With r²SCAN, we obtain for Be5MgS4Te2 (P3m1) a conduction-band effective mass of 0.56 mₑ.
Calculations on Mg2CdZnS4 (R3m) with r²SCAN+D4 yield a conduction-band effective mass of 0.30 mₑ.
Calculations on Al6TeO12 (R-3) with LDA+U yield a conduction-band effective mass of 0.56 mₑ.
With HSE, we obtain for CdHg3SeS2Te (Cm) a conduction-band effective mass of 0.04 mₑ.